{"formula": "InGaZnO4 (amorphous, quench rate = 270 K/ps)", "case": "In atom (bonded to 5 O; to 6 O without the defect; 2.60 Å from the defect) at an O vacancy with one H 4.6 Å away (charge +1; as H on metal; the missing O was bonded to 1 In and 3 Zn; the metals nearest to the vacant site are Zn at 1.9 Å, Zn at 2.3 Å, In at 2.6 Å, Zn at 2.9 Å and Ga at 3.2 Å)", "xc": "DFT (r2SCAN)", "remark": "not checked against measurements; a learned potential made the glass; includes a lasting rearrangement of the glass; without the cell's charged background, about 0.2 eV higher per unit of positive charge; with the core hole its sign may differ", "In 1s binding energy shift in the initial-state approximation, relative to the In mean in the pristine film [eV]": -0.23, "In 1s binding energy shift without final-state effects, relative to the same atom in the absence of the defect [eV]": 0.13}
{"formula": "wurtzite OZn", "case": "Au_Zn, spin state with total moment 1 μB for defect charge 0 and 0 μB for defect charge -1", "xc": "DD-r²SCAN", "remark": "such barriers missed their lab check, and real ones can be far lower", "E_b,n (classical, CC diagram, q = 0 before capture) [eV]": 0.05, "Marcus barrier for electron capture in charge state 0 [eV]": 0.07, "Marcus barrier for hole capture in charge state -1 [eV]": 0.27}
{"formula": "indium gallium oxide (amorphous, 1 In per 1 Ga)", "case": "O atom (bonded to 2 In and 1 Ga; 3.06 Å from the defect) at an O vacancy holding one H (charge -1; as H on metal; the missing O was bonded to 4 In; nearest metals In at 2.0 Å, In at 2.1 Å, In at 2.3 Å, In at 2.4 Å and In at 3.8 Å)", "xc": "DFT (r2SCAN)", "remark": "such values missed their lab check; a learned potential made the glass; it may ionize in a larger cell; metals trap two of the electrons, and in HSE06 such forms are almost never as stable as charge +1", "C_Q (e²qQ/h) of ¹⁷O [MHz]": 4.83, "EFG asymmetry parameter η": 0.72}
{"formula": "the product complex of the gas-phase protolysis Mo(OH)F5 + H2O → Mo(OH)2F4 + HF", "case": "singlet", "xc": "ωB97M-V//ωB97X-D3(BJ)", "remark": "not checked against measurements", "enthalpy relative to the separated reactants at 298 K [kJ/mol]": -27.6}
{"formula": "Sc2O3 glass", "case": "one triplet O2 molecule, at one cell's bottleneck, in a ring of 4 Sc and 4 O atoms, centred 1.1 Å from the nearest atom of the undisturbed glass, closest contact O to Sc 2.21 Å", "xc": "r²SCAN+rVV10", "remark": "a learned potential made the glass; bonds of the glass change; the search can miss sites where the gas takes an electron or reacts; for the intact gas, which may also react with the glass; the gas is partly an ion, which semilocal DFT favours; some of the gas's spin passes to the glass; one of the path's saddles is unconfirmed, so the barrier may be too low; a lower path may be missing", "hopping distance for the barrier crossing [angstrom]": 2.1, "maximum net displacement of a glass atom in the jump over the barrier [angstrom]": 1.1, "single-hop migration barrier from the shallower site (coarser settings) [eV]": 0.53, "activation energy for that single hop out of the deeper well (coarser computational settings) [eV]": 0.81}
{"formula": "amorphous phase of In-Ga-Zn-O with 2:1:3 cation stoichiometry", "case": "O atom (bonded to 2 In and 1 Zn at 1.97 to 2.18 Å), defect-free, melt-quenched sample 5", "xc": "HSE06 on r²SCAN geometries", "remark": "such values missed their lab check; a learned potential made the glass", "C_Q (e²qQ/h) of ¹⁷O [MHz]": 3.56}
{"formula": "α-cristobalite SiO2(101) surface with 4.9 single silanol groups per nm²", "case": "band of the rock of CH3 bonded to C (the highest in wavenumber of 5 such; 3 modes per cell) at the reacting site after the step O-H* + Hf(OiPr)4 → O-Hf(OiPr)3* + iPrOH, simulation cell of 1.6 nm²", "xc": "r²SCAN+rVV10", "remark": "not checked against measurements; the product may have lower forms", "infrared intensity per cell for polarization perpendicular to the surface [km/mol]": 11}
{"formula": "V_S–H complex near the a-SiO2/1L-MoS2 interface", "case": "within 1L MoS2, 1.5 Å away from interface no. 1", "xc": "r²SCAN+rVV10", "remark": "one site in one model; a broken-symmetry spin state; not checked against measurements", "binding energy (positive if bound) relative to interstitial H 0.4 Å into the monolayer MoS2 (Fermi level at the CBM of monolayer MoS2) [eV]": 1.84}